[revTPSS] In4BrCl3 (Cm, #8): harmonic average of the effective mass of holes over crystal directions = 0.386 m₀
[GGA-PBEsol] In2ScYN4 (C2/m, #12) (remark: doubtful): harmonic average of the effective mass of holes over crystal directions = 0.610 m₀
[vdW-DF-C09] chromium(III) oxide chloride (CrOCl) (Pmmn, #59): harmonic average of the effective mass of holes over crystal directions = 0.742 m₀, maximum site-projected spin moment = 2.848 μ_B
[LDA] KAuCl4 (I4/mcm) (remark: doubtful): harmonic average of the effective mass of holes over crystal directions = 2.573 m₀
[GGA-PBEsol] Bi4O4I3Br (Pm, #6): harmonic average of the effective mass of holes over crystal directions = 0.760 m₀, maximum phonon frequency at Γ (simulation cell) = 478.0 cm⁻¹, energy of mixing ΔE_mix (reference states: BiOBr and BiOI, both in space group Pnma) = 5.679 meV per atom
[GGA-PBE] Zr2Pt2GeSi (R3m): harmonic average of the effective mass of holes over crystal directions = 0.427 m₀
[r²SCAN+rVV10] TaCu3SeS3 (R3m, #160): harmonic average of the effective mass of holes over crystal directions = 0.744 m₀
[GGA-PBE] Sn4KCsCl10 (I422, #97): harmonic average of the effective mass of holes over crystal directions = 1.975 m₀, maximum phonon frequency at Γ (simulation cell) = 247.4 cm⁻¹